Mn5Au [P-62m] / r²SCAN (remark: doubtful) / Debye temperature from elastic constants: 301.4 K
CoGaAl2 [Cmcm] / HSE / Debye temperature from elastic constants: 439.6 K
SnSb2O6 [P-31m] / GGA-PBEsol / Debye temperature from elastic constants: 373.6 K
CdTaNi2 [P4/mmm] / HSE / Debye temperature from elastic constants: 321.4 K
Cu7Ni [Fm-3m] / PET-OMat-S (machine-learned potential) / Debye temperature from elastic constants: 366.8 K
TaAgGa2 [P4/mmm], in the TaCuGa2 lattice / r²SCAN / Debye temperature from elastic constants: 370.7 K
TiZr2C2 [Immm] / r²SCAN / Debye temperature from elastic constants: 567.5 K
CoCuAl [I4mm] / GGA-PBEsol / Debye temperature from elastic constants: 493.1 K
lithium tetraselenophosphate (Li3PSe4) [I-42m] / vdW-DF3-opt1 / Debye temperature from elastic constants: 196.0 K
SnGe12C3 [Pm] / PET-OMat-S (machine-learned potential) / Debye temperature from elastic constants: 333.8 K
CuAl3As2Se2 [P-4m2] / r²SCAN / Debye temperature from elastic constants: 351.9 K
AuAlGeSe4 [I-4] / DFT-LDA / Debye temperature from elastic constants: 205.5 K
LaBiCu2O4 [P-3m1] / r²SCAN / Debye temperature from elastic constants: 247.1 K
TiTe3Se [Ama2], in the HfTe3Se lattice / GGA-PBEsol / Debye temperature from elastic constants: 204.3 K
CaSnSeO6 [P312] / r²SCAN / Debye temperature from elastic constants: 491.8 K
Hg3STe2 [C2], C2 order with 48% unlike pairs / MACE-MPA-0 (machine-learned potential) / Debye temperature from elastic constants: 110.4 K
LaY2O4 [Cmcm], on the lattice of LaSc2O4 / r²SCAN / Debye temperature from elastic constants: 499.7 K
K4ThO4 [C2/m] / r²SCAN / Debye temperature from elastic constants: 246.3 K
MgAgZn2Te4 [Ama2] / r²SCAN / Debye temperature from elastic constants: 165.6 K
Pt16ZrBi [C2/m] / r²SCAN / Debye temperature from elastic constants: 240.3 K
Ta6W5Nb [Immm] / GGA-PBEsol / Debye temperature from elastic constants: 264.6 K
Li4ZrS4 [I-42m] / WC / Debye temperature from elastic constants: 283.3 K
RbAuTeSe2 [C2/c] / r²SCAN / Debye temperature from elastic constants: 96.44 K
gallium antimonide (GaSb) [Cmcm] / PET-MAD-S 1.6 (machine-learned potential) / Debye temperature from elastic constants: 211.0 K; vs experiment: GaSb (F-43m): Debye temperature 266 K (referred to 0 K)